Simulation summary

[GGA-PBEsol] La2Ir3CuAl4 [C222], neutral Cu antisite on the Al site (site 1 of 3), relative to the pure elements, supercell of 30 atoms: formation energy = 1.32 eV
[GGA-PBEsol] Y2AgGa9 [P4/mmm], neutral missing Y atom, relative to the pure elements, supercell of 24 atoms: formation energy = 2.79 eV
[GGA-PBEsol] Ru3PtPd2Si3 [Pm], neutral missing Ru atom (next to 3 Pd, 2 Pt, 3 Ru and 5 Si), relative to the pure elements, supercell of 36 atoms: formation energy = 0.66 eV
[GGA-PBEsol] Hf4BC3 [Pm-3m], neutral missing Hf atom (next to 2 B and 4 C), relative to the pure elements, supercell of 32 atoms: formation energy = 8.98 eV
[SevenNet-l3i5 (machine-learned potential)] K2ZnTe2 [C2/c], neutral missing Te atom, relative to the pure elements, supercell of 30 atoms: formation energy = 2.20 eV
[GGA-PBEsol] Mg6Ir [Cmcm], neutral C interstitial, 42-atom cell, Ir-rich: formation energy = 1.31 eV
[HSE06 hybrid DFT] Y2ScZn [P4mm], neutral missing Sc atom, relative to the pure elements, supercell of 32 atoms (remark: doubtful: it includes the strain energy of another functional's geometry): formation energy = 2.03 eV
[r2SCAN+SOC] SrZnBiSb [C2/m], neutral missing Sr atom, relative to the pure elements, supercell of 32 atoms (remark: doubtful: it includes the strain energy of another functional's geometry): formation energy = 2.85 eV